ordered Mg0.2Cd0.8Se0.2Te0.8 (Cm)
functional: DFT-r2SCAN
formation enthalpy: -0.7 eV atom⁻¹